At the HSE06 hybrid DFT level, defect chalcopyrite ZnGa2S4 (I-4) shows an electronic contribution to the dielectric constant of 5.26, a refractive index of 2.29, an optical anisotropy Δn of 0.022, a normal-incidence reflectance below the band gap of 0.154 and an electronic polarizability of 20.5 Å³ per formula unit.
According to HSE06 hybrid DFT, PbS (Cmcm) has an electronic contribution to the dielectric constant of 11.5, a refractive index of 3.40, an optical anisotropy Δn of 0.607, a normal-incidence reflectance below the band gap of 0.297 and an electronic polarizability of 9.59 Å³ per formula unit. Measurements on PbS (Fm-3m) find a refractive index of 4.19 (at 6000 nm). Measurements on PbS (NaCl type, Fm-3m) find an electronic permittivity of 17.2 (300 K).
According to r2SCAN meta-GGA, Be2Si2AsP3 (C2) has an electronic contribution to the dielectric constant of 8.94, an ionic dielectric constant ε_ion of 1.12, a refractive index of 2.99, an optical anisotropy Δn of 0.034, a normal-incidence reflectance below the band gap of 0.249 and an electronic polarizability of 23.9 Å³ per formula unit.
According to HSE06 hybrid DFT, Sr2Zn2O2SeS (P3m1) has an electronic contribution to the dielectric constant of 4.39, a refractive index of 2.10, an optical anisotropy Δn of 0.188, a normal-incidence reflectance below the band gap of 0.125 and an electronic polarizability of 20.2 Å³ per formula unit.